With r2SCAN-D4//ωB97X-D3(BJ), we obtain for the reaction MoBr4(g) + Si2H6(g) → Mo(SiH3)Br3(g) + SiH3Br(g) (remark: not checked against measurements) a ΔH of reaction at 298 K of 16.8 kJ/mol. Calculations on the gas-phase reaction SbBr3 + NH3 → SbBr2(NH2) + HBr with ωB97M-V//PBE0-D3(BJ) (remark: not checked against measurements) yield an enthalpy change of the reaction at 298 K of 74.7 kJ/mol, a Gibbs energy change on reaction at 298 K and 1 bar of 70 kJ/mol, a Gibbs energy change on reaction at 500 K and 1 bar of 66 kJ/mol and a Gibbs energy change on reaction at 700 K and 1 bar of 61 kJ/mol. Calculations on the gas-phase reaction La(NMe2)3 + NH3 → La(NH2)(NMe2)2 + HNMe2 with ωB97M-V//PBE0-D3(BJ) (remark: not checked against measurements) yield an enthalpy change of the reaction at 298 K of 0.3 kJ/mol, a Gibbs energy change on reaction at 298 K and 1 bar of -8 kJ/mol, a Gibbs energy change on reaction at 500 K and 1 bar of -15 kJ/mol and a Gibbs energy change on reaction at 700 K and 1 bar of -22 kJ/mol. With RPBE//PBE0-D3(BJ), we obtain for the gas-phase reaction Al(N(CH3)2)2Cp → AlCp + CH3N(CH3)N(CH3)CH3 (remark: not checked against measurements) a molar reaction enthalpy at 298 K of 208.7 kJ/mol. With ωB97M-V//PBE0-D3(BJ), we obtain for the gas-phase reaction AlH2(EtCp) → AlH + EtCpH (EtCpH: 1-ethylcyclopentadiene) (remark: not checked against measurements) a molar reaction enthalpy at 298 K of 202.5 kJ/mol. Calculations on the gas-phase reaction HF → F + H with PBE0-D3(BJ) (remark: not checked against measurements) yield a molar reaction enthalpy at 298 K of 550.3 kJ/mol and an entropy change on reaction at a temperature of 298 K and a pressure of 1 bar of 100 J/(mol K). Calculations on the gas-phase abstraction Ru(C2H5)Cp(CO)2 + Cl → Ru(C2H4)Cp(CO)2 + HCl with ωB97M-V//ωB97X-D3(BJ) (remark: this method missed its lab check on transition metals' reaction enthalpies) yield a ΔH of reaction at 298 K of -48.3 kJ/mol, a Gibbs free energy of reaction at 100 °C and 1 bar of -61.2 kJ/mol, a Gibbs free energy of reaction at 200 °C and 1 bar of -65.0 kJ/mol, a Gibbs free energy of reaction at 300 °C and 1 bar of -68.8 kJ/mol and a Gibbs free energy of reaction at 400 °C and 1 bar of -72.8 kJ/mol. Calculations on the reaction Zn(C2H5)2(g) + SiH4(g) → Zn(C2H5)(SiH3)(g) + C2H6(g) with r2SCAN-D4//ωB97X-D3(BJ) (remark: not checked against measurements) yield a ΔH of reaction at 298 K of -50.8 kJ/mol. Calculations on the gas-phase reaction HfCpCl3 + Si(NH2)4 → Hf(NH2)CpCl2 + SiCl(NH2)3 (second reactant: a molecular model of an amino group; surface modeled: silicon nitride) with CCSD(T)//ωB97X-D3(BJ) (remark: not checked against measurements; the pair has a much lower bound form, so the molecule may stay on the site instead) yield a ΔH of reaction at 298 K of 43.9 kJ/mol. Calculations on the gas-phase reaction BH2(SiH3) → BH + SiH4 with r2SCAN-D4//PBE0-D3(BJ) (remark: not checked against measurements; the program warned about an electronic state) yield an enthalpy change of the reaction at 298 K of 345.1 kJ/mol. Calculations on the gas-phase reaction Zr(OEt)4 + NH3 → Zr(NH2)(OEt)3 + EtOH with PBE0-D3(BJ) (remark: not checked against measurements) yield an enthalpy change of the reaction at 298 K of 77.7 kJ/mol and a reaction entropy at a temperature of 298 K and a pressure of 1 bar of 42 J/(mol K). With r2SCAN+rVV10//PBE0-D3(BJ), we obtain for the gas-phase reaction Al(N(CH3)2)2(Me-amd) → AlH(N(CH3)2)(Me-amd) + CH3NCH2 (Me-amd: N,N'-dimethylacetamidinate) (remark: not checked against measurements) a molar reaction enthalpy at 298 K of 170.6 kJ/mol. Calculations on the gas-phase reaction TaH3Cp2 → TaH3Cp + Cp with rev-vdW-DF2//PBE0-D3(BJ) (remark: not checked against measurements) yield a molar reaction enthalpy at 298 K of 455.5 kJ/mol. Calculations on the gas-phase reaction NbH(OEt)4 → Nb(OEt)3 + EtOH with PBE0-D3(BJ) (remark: not checked against measurements) yield an enthalpy change of the reaction at 298 K of 218.4 kJ/mol and a reaction entropy at a temperature of 298 K and a pressure of 1 bar of 202 J/(mol K). With r2SCAN-D4//ωB97X-D3(BJ), we obtain for the gas-phase insertion Si(CH3)3(N(CH3)2) + SiCl2 → CH3N(CH3)Si(CH3)2SiCl2CH3 a ΔH of reaction at 298 K of -169.6 kJ/mol. Calculations on the gas-phase reaction Ru(CH3)Cp(CO)2 → RuCp(CO)2 + CH3 with ωB97M(2)//PBE0-D3(BJ) (remark: not checked against measurements) yield a molar reaction enthalpy at 298 K of 246.1 kJ/mol. With PBE0-D3(BJ)//ωB97X-D3(BJ), we obtain for the bimolecular gas-phase exchange AlF3 + SiH2Cl2 → AlClF2 + SiH2ClF (remark: not checked against measurements) a ΔH of reaction at 298 K of -19.2 kJ/mol. Calculations on the gas-phase reaction AlH2I → AlHI + H with PBE0-D3(BJ) (remark: not checked against measurements) yield a molar reaction enthalpy at 298 K of 323.6 kJ/mol and an entropy change on reaction at a temperature of 298 K and a pressure of 1 bar of 120 J/(mol K). Calculations on the gas-phase reaction F2 → 2 F with optB88-vdW//PBE0-D3(BJ) (remark: not checked against measurements) yield a molar reaction enthalpy at 298 K of 206.1 kJ/mol. With PBE0-D3(BJ)//ωB97X-D3(BJ), we obtain for the gas-phase reaction CH3CH2SH + Si(OH)(OSiH3)3 → H2O + Si(OSiH3)3(SCH2CH3) (second reactant: a molecular model of a lone silanol; surface modeled: silica) (remark: not checked against measurements) a ΔH of reaction at 298 K of 43.0 kJ/mol. Calculations on the gas-phase reaction Ir(Me-amd)(C2H4)2 + H2 → IrH(C2H4)2 + HMe-amd (Me-amd: N,N'-dimethylacetamidinato) with CCSD(T)//PBE0-D3(BJ) (remark: not checked against measurements) yield an enthalpy change of the reaction at 298 K of 122.6 kJ/mol. With PBE0-D3(BJ)//ωB97X-D3(BJ), we obtain for the gas-phase protolysis Ir(C2H4)2Cp + CH3OH → Ir(C2H4)2(CH3O) + CpH (remark: the same calculation in ωB97M-V missed its lab check on transition metals' reaction enthalpies) a ΔH of reaction at 298 K of 194.7 kJ/mol. Calculations on the gas-phase reaction MoOCl2 → MoCl2 + O with r2SCAN-D4//PBE0-D3(BJ) (remark: not checked against measurements) yield a molar reaction enthalpy at 298 K of 658.9 kJ/mol. Calculations on the gas-phase reaction PH2(NMe2) → PH3 + MeN=CH2 with PBE0-D3(BJ) (remark: not checked against measurements) yield an enthalpy change of the reaction at 298 K of 88.5 kJ/mol and a reaction entropy at a temperature of 298 K and a pressure of 1 bar of 149 J/(mol K). With optB88-vdW//PBE0-D3(BJ), we obtain for the gas-phase reaction WOCl3 → WCl3 + O (remark: not checked against measurements) a molar reaction enthalpy at 298 K of 725.5 kJ/mol. Calculations on VOCl3 + SiH4 → VH(SiH3O)Cl3 (addition, gas phase) with PW6B95-D3(BJ)//ωB97X-D3(BJ) (remark: not checked against measurements) yield a ΔH of reaction at 298 K of 6.0 kJ/mol. With ωB97M-V//PBE0-D3(BJ), we obtain for the gas-phase reaction BH3 → BH + H2 (remark: not checked against measurements) a molar reaction enthalpy at 298 K of 353.9 kJ/mol. Calculations on the gas-phase reaction HN(CH3)2 → CH3NHCH2 + H with RPBE//PBE0-D3(BJ) (remark: not checked against measurements) yield a molar reaction enthalpy at 298 K of 354.7 kJ/mol. Calculations on the gas-phase reaction Ga(iPr)3 + HF → Ga(iPr)2F + C3H8 with ωB97M(2)//PBE0-D3(BJ) yield an enthalpy change of the reaction at 298 K of -135.3 kJ/mol. Calculations on the gas-phase reaction Ge(OEt)2 → Ge(OH)(OEt) + C2H4 with PBE0-D3(BJ) (remark: not checked against measurements) yield an enthalpy change of the reaction at 298 K of 67.1 kJ/mol and a reaction entropy at a temperature of 298 K and a pressure of 1 bar of 160 J/(mol K). With ωB97M-V//PBE0-D3(BJ), we obtain for the gas-phase reaction SiMe3(NMe2) → SiHMe3 + MeN=CH2 (remark: not checked against measurements) an enthalpy change of the reaction at 298 K of 149.8 kJ/mol, a Gibbs energy change on reaction at 298 K and 1 bar of 102 kJ/mol, a Gibbs energy change on reaction at 500 K and 1 bar of 68 kJ/mol and a Gibbs energy change on reaction at 700 K and 1 bar of 35 kJ/mol. Calculations on the gas-phase reaction Sr(NEt2)2 → Sr(NHEt)(NEt2) + C2H4 with CCSD(T)//PBE0-D3(BJ) (remark: not checked against measurements) yield an enthalpy change of the reaction at 298 K of 82.6 kJ/mol.